First-principles data

compound & symmetry & system & method & remark & result \\
\hline
YScPd4Sn2 & R-3m & - & PBEsol & - & K0 124 GPa \\
Ru2NiCuAl4 & Cm & nickel-site platinum (Pt_Ni), site fraction 1/4 & r2SCAN+rVV10 & doubtful: it includes the strain energy of another functional's geometry & substitution energy -0.83 eV \\
NaLi2Nb3Rh3In3 & Imm2 & - & LDA & doubtful & hole effective mass (harmonic mean over directions) 0.309 m_0 \\
PtAu & Cmmm & (100) surface, 8.3 Å film & HSEsol & doubtful: it includes the strain energy of another functional's geometry & surface energy σ 2.08 J/m² \\
Ti3Ir2NiAl3 & P-62m & - & r2SCAN & - & a-axis length 7.114 Å; c lattice constant 3.019 Å \\
ScRh4Ga3 & R-3m & neutral vacancy on the scandium sublattice (V_Sc), supercell size: 32 atoms, reference: pure elements & PBEsol & - & E_form 2.88 eV \\
LaNiO3 & R-3c & (11-20) surface, 8.1 Å film & HSE06 & doubtful & E_vac − E_CBM 6.26 eV \\
Ti2V2Mn & I4/mmm & (101) face, 11.8-Å-thick slab & optPBE-vdW & - & work function 3.66 eV \\
BeCdHgTe3 & Cm & - & r2SCAN-L & - & hole effective mass (harmonic mean over directions) 0.218 m_0 \\
ScCoP & Pnma & neutral vacancy on the scandium sublattice (V_Sc), supercell size: 24 atoms, reference: pure elements & LDA & doubtful: it includes the strain energy of another functional's geometry & E_form 3.99 eV \\
CaRhN & P4/mmm & (110) face, 10.1-Å-thick slab & HSE06 & - & mean density of states in a window of roughly ±0.2 eV centred on EF 0.300 states/eV per atom \\
Pb2SnSTe2 & P-3m1 & (11-20) face, 8.8-Å-thick slab & PBEsol & - & surface energy σ 0.33 J/m² \\